First-principles data

According to DFT-r2SCAN, Na2S2O6·2H2O in No. 62 has a field gradient Vzz (Na) of 1.07 ×10²¹ V/m², a field gradient's asymmetry (Na) of 0.39, a quadrupole coupling size (Na) of 2.68 MHz and a highest NQR line (Na) of 1.37 MHz.

At the DFT-r2SCAN level, CrRh3 in No. 221 (remark: metallic, and in good metals electrons carry most of the heat) shows a bulk over shear modulus of 1.70, a longitudinal sound speed of 6.25 km/s, a transverse sound speed of 3.59 km/s, a mean sound speed of 3.99 km/s, a Debye temperature of 498 K and a minimum lattice thermal conductivity of 1.3 W/(m K).

According to r2SCAN+rVV10, Pd2CrO6 in No. 2 has a site moments (Cr) of 1.78 μB.

According to r2SCAN+rVV10 shifted to the HSE06 gap, NaLiZn2Cl6 in C2/c has an onset of direct absorption at 1 per μm of 5.70 eV, a calculated onset above band gap of 0.10 eV, an onset of direct absorption at 10 per μm of 6.48 eV, a direct absorption at 589 nm of 0.00 per μm and an efficiency of an ideal solar cell 0.5 μm thick by direct absorption of 0.0 %.

According to DFT-r2SCAN, Ca2Mg2Cu in No. 36 has a formation energy of -0.06 eV/atom.

At the GW (G0W0 from r2SCAN) level, Sr3MgPtO6 in No. 167 shows a calculated least direct gap of 5.09 eV, a quasiparticle weight at valence top of 0.78, a quasiparticle weight at conduction bottom of 0.79, a calculated band gap with spin-orbit coupling of 5.01 eV and a calculated least direct gap with spin-orbit coupling of 5.02 eV.

At the DFT-r2SCAN level, BaMg8Ag4 in No. 139 shows a unscreened plasma energy of free electrons of 4.80 eV, a least unscreened plasma energy over polarisations of 4.68 eV, a lowest plasmon of 9.31 eV, a plasmonic quality −ε1/ε2 at 633 nm of 1.5, a sunlight absorbed by an opaque piece of 21 % and a daylight through a 10 nm film of 35 %.

At the DFT-r2SCAN level, HfNbMo4 in No. 65 shows a reflectance (450 nm) of 60 %, a reflectance (550 nm) of 59 %, a reflectance (633 nm) of 59 % and a reflectance (650 nm) of 60 %.

According to DFT-r2SCAN, ScZrAu2 in No. 123 has a magnetisation of 0.12 T and a spin polarisation at Fermi level of 16 %.

According to r2SCAN+U, beta-Mn2V2O7 in No. 12 has an electrons per atom (filled shells, Mn 3d) of 5.1, a band centre from the valence band top (filled shells, Mn 3d) of -2.63 eV, an electrons per atom (filled shells, V 3d) of 2.9, a band centre from the valence band top (filled shells, V 3d) of -4.75 eV, an electrons per atom (filled shells, O 2p) of 4.9 and a band centre from the valence band top (filled shells, O 2p) of -3.91 eV.

According to DFT-r2SCAN, Hf6Ga2B in No. 189 has a unscreened plasma energy of free electrons of 3.39 eV, a least unscreened plasma energy over polarisations of 1.88 eV, a lowest plasmon of 18.64 eV, a sunlight absorbed by an opaque piece of 46 %, a daylight through a 10 nm film of 23 % and a width of hyperbolic range of 0.00 eV.

At the DFT-r2SCAN level, CaRh3Si2 in Imma shows an electrons per atom (filled shells, Rh 4d) of 8.5, a band centre from the Fermi level (filled shells, Rh 4d) of -2.70 eV, an electrons per atom (filled shells, Si 3p) of 2.8 and a band centre from the Fermi level (filled shells, Si 3p) of -3.97 eV.